Calculated properties

## ZrAuGa (1 1 0) surface in F-43m, No. 216, 8.8 Å thick
r²SCAN+SOC results
work function Φ: 4.0 eV

## InN in F-43m, No. 216, Ni-on-In substitution, x_Ni = 6.25%
hybrid DFT (HSE06) results
calculated widest band gap in the vicinity of the Fermi level: 0.644 eV
calculated HOMO-LUMO gap: 0.644 eV
total spin moment per cell: 3 Bohr magnetons
largest local magnetic moment (spin contribution): 1.914 Bohr magnetons
observed: undoped InN (zincblende, F-43m): band gap 0.61 eV (direct)

## La8As3PSe4 in C2, No. 5
DFT (r2SCAN) results
enthalpy of formation: -2.1 eV atom⁻¹

## Cs2LiAlCl6 in P-3m1, No. 164, Sn-on-Al substitution, x_Sn = 16.7%
hybrid DFT (HSE06) results
calculated widest band gap in the vicinity of the Fermi level: 2.816 eV
calculated HOMO-LUMO gap: 1.056 eV
total spin moment per cell: 1 Bohr magnetons
largest local magnetic moment (spin contribution): 0.310 Bohr magnetons